Computed values

| crystal | space group | method | result |
|---|---|---|---|
| Co3Ni4Pt4 | Immm | DFT (r2SCAN) | electronic density of states N(EF) with SO coupling 0.91 per eV per atom; cohesion energy calculated with SO coupling 4.89 eV atom⁻¹ |
| Ba2PtBi3 | Fmmm | r2SCAN+rVV10 | electronic density of states N(EF) with SO coupling 0.49 per eV per atom |
| SrTaRuAs2 | I-4m2 | DFT (r2SCAN) | electronic density of states N(EF) with SO coupling 0.50 per eV per atom |
| Hf3GeC2 | P6_3/mmc | DFT (r2SCAN) | electronic density of states N(EF) with SO coupling 0.25 per eV per atom |
| Y2Au3Ga4Al | P-4m2 | DFT (r2SCAN) | electronic density of states N(EF) with SO coupling 0.34 per eV per atom |
| Pd5Au6Zn | Cmmm | DFT (r2SCAN) | electronic density of states N(EF) with SO coupling 0.38 per eV per atom |
| Sc4PtAg | F-43m | DFT (r2SCAN) | electronic density of states N(EF) with SO coupling 0.92 per eV per atom |
| Ir2Si | Pnma | DFT (r2SCAN) | electronic density of states N(EF) with SO coupling 0.46 per eV per atom; cohesion energy calculated with SO coupling 6.27 eV atom⁻¹ |